Mo(110)-(2×1) with 0.5 ML of O in threefold hollow sites, surface Mo atom (bonded to 2 O and 10 Mo, and to I of the adsorbate; 1.0 Å below the adsorbate-free surface's top heavy atom; one of 2 alike) beside reacted SiH2I2 (split into SiH2 (on O) and 2 × I (on Mo)), coverage 0.89 per nm² by r2SCAN+rVV10 (remark: other products may be lower) -> minimum Mo–O bond length 2.04 Å, longest Mo-O bond distance 2.34 Å, shortest Mo-Mo bond distance 2.68 Å, d_max(Mo–Mo) 3.20 Å, d(Mo–I_ads) 2.86 Å
amorphous InGaZnO4 with a low mass density of 5.24 g cm⁻³, In atom (bonded to 5 O; 3.99 Å from the defect) at an O vacancy holding two H (charge +2; as one H on metal and a hydroxyl; the missing O was bonded to 2 In and 2 Zn; nearest metals Zn at 1.9 Å, Zn at 2.0 Å, In at 2.3 Å, In at 2.7 Å and Ga at 3.5 Å) by DFT-r2SCAN (remark: not checked against measurements; a learned potential made the glass; without the cell's charged background, about 0.2 eV higher per unit of positive charge; with the core hole its sign may differ) -> initial-state In 1s binding energy relative to the average for indium in the defect-free film 0.04 eV, initial-state chemical shift of the In 1s XPS binding energy from the same atom's defect-free value 0.57 eV
pristine W(110), reaction IiPr → C9H15N2* + H* (by C-H scission; IiPr = 1,3-diisopropylimidazol-2-ylidene), 1.13 nm² cell by r2SCAN+rVV10 (remark: this method missed its lab check on barriers) -> E_TS − E_IS, with the adsorbed state as initial state (IS) 0.52 eV, apparent barrier (transition state vs. separated reactants) -3.53 eV
zeta-Nb2O5, lithium in an interstitial position (Li_i), in the growth that favours it most, with chemical potentials relative to the elements of -2.45 eV for Li by r2SCAN with HSE06 band edges (remark: a lower state may be missing; not checked against measurements) -> energy of formation for net charge +1 with the electron chemical potential at the VBM -3.21 eV, energy of formation for net charge 0 with the electron chemical potential at the VBM 0.68 eV, formation energy (E_F = E_g/2) -1.18 eV
amorphous In-Zn mixed oxide with a molar In-to-Zn ratio of 1:2, Zn atom (neighbours O at 1.89, 1.92 and 1.92 Å; nearest metal Zn at 3.06 Å; 2.65 Å from the defect) at an O vacancy (charge +2; the missing O was bonded to 1 In and 3 Zn; nearest metals In at 2.3 Å, Zn at 2.4 Å, Zn at 2.5 Å, Zn at 2.7 Å and Zn at 3.3 Å) by HSE06 ΔSCF on r2SCAN geometries (remark: not checked against measurements; a learned potential made the glass; without the cell's charged background, about 0.2 eV higher per unit of positive charge) -> Zn 2p core-level shift (CLS) from the mean Zn binding energy in the pristine film 0.68 eV
reaction 12 Al3Ti(s) + Al(CH3CH(CH2)CH3)3(g) → 12 TiC(s) + 37 Al(s) + 27/2 H2(g) by RPBE//rev-vdW-DF2 (remark: this method missed its lab check, putting depositions too far uphill) -> ZPE-uncorrected reaction energy (electronic energies only) 5.29 eV, free energy change of the reaction at 200 °C, 1 bar of each gas -5.42 eV, free energy change of the reaction at 300 °C, 1 bar of each gas -7.00 eV, free energy change of the reaction at 400 °C, 1 bar of each gas -8.60 eV
a-SiO2 with 4.1 OH/nm², reaction O-H* + (O)2Zr(NMe2)2* → (O)3Zr(NMe2)* + HNMe2 (later ligand exchange; following O-H* + Zr(NMe2)4 → O-Zr(NMe2)3* + HNMe2 and then O-H* + O-Zr(NMe2)3* → (O)2Zr(NMe2)2* + HNMe2; the grafted Zr is bonded to two O of the surface), 1.45 nm² cell by rev-vdW-DF2//r2SCAN+rVV10 (remark: not checked against measurements; one patch of a glass that a learned potential made) -> reaction energy to the separated products at the best site found 0.10 eV
gas-phase dissociation As(SiH3)⁺ (rearranged) → As⁺ + SiH3 by ωB97M-V//ωB97X-D3(BJ) (remark: not checked against measurements; an atom's spin-orbit lowering may be too small) -> reaction energy for dissociation at 0 K 3.87 eV